Computed values

* Si(100)-(2×1) bearing one H and one OH per dimer, with the OH groups lined up along one side of the row, etch step (*Si)2(*SiH)Si(OH) + HCl(g) → (*Si)2(*SiH)SiCl + H2O(g) (HCl replacing OH), lateral cell area of 1.18 nm²: ωB97M-V//r2SCAN+rVV10 (remark: r2SCAN+rVV10 missed its lab check on barriers) intrinsic activation energy (relative to the adsorbed reactant) 0.53 eV, apparent activation barrier relative to the separated reactants 0.10 eV, reverse activation energy from the adsorbed products 0.80 eV
* Al2O3, recoiling O atom, corundum structure, bonded to 4 Al, 190-atom cell at 0 K, kicked about 3° off [11-20], 24° from pointing at a bonded neighbour, on a line that passes 0.2 Å from the O atom 4.8 Å ahead, one trajectory after a recoil of 42.8 eV: HSE06 on r2SCAN geometries (remark: not checked against measurements) trajectory's peak potential energy above that of the defect-free crystal 29.96 eV